Computed values

VNi$_{2}$Ga (No. 123)
functional: GAM
remark: doubtful: it includes the strain energy of another functional's geometry
formation energy from the elements: -0.34 eV per atom